DFT results

A pair of Fe_Pt and Pt_Fe antisite defects in L10 iron platinum (space group P4/mmm, No. 123) (charge: 0) was studied in DFT (r2SCAN), where its antisite pair formation energy (nearby sites) equals 0.88 eV. Within r²SCAN+U, a random mixed crystal of CaV$_{x}$Ti$_{1-x}$O$_{3}$ (x = 0.75) (space group Pnma, No. 62) is found to have a ΔH$_{mix}$ of 1.3 meV/atom, an interaction parameter Ω of 0.034 eV per shared site, a net spin moment m$_{s}$ of 0.00 Bohr magnetons per atom, a crystal density of 4.22 g/cm³ and a volume expansion relative to Vegard's rule of 0.1 %. a (0 0 1)-oriented Ba$_{3}$Ge$_{2}$B$_{6}$O$_{16}$ surface (space group P$\bar{1}$, No. 2) (O termination above Ge, O, O and O) was studied in DFT (r2SCAN), where its surface energy γ equals 1.35 J m⁻². Within hybrid DFT (HSE06), a (2 1 1)-oriented cubic lanthanum chromite surface (a half-occupied layer of O termination above LaCrO, from the bulk band edges) is found to have a VBM depth below vacuum of 6.03 eV.